We ran r²SCAN on an O atom (bonded to 1 In, 1 Ga and 1 Zn; 2.96 Å from the defect) at an O vacancy holding one H (charge -1; as H on metal; the missing O was bonded to 2 In and 1 Zn; nearest metals In at 2.0 Å, In at 2.1 Å, Zn at 2.7 Å, Zn at 3.5 Å and In at 3.6 Å) in underdense amorphous InGaZnO4 of density 5.53 g/cm³ (remark: not checked against measurements; a learned potential made the glass; it may ionize in a larger cell; metals trap two of the electrons, and in HSE06 such forms are almost never as stable as charge +1; without the cell's charged background, about 0.2 eV higher per unit of positive charge; with the core hole its sign may differ) and found that its O 1s binding energy shift in the initial-state approximation, relative to the O mean in the pristine film is -0.15 eV and its initial-state O 1s core-level shift (CLS) from the same atom's binding energy in the pristine structure is 0.12 eV.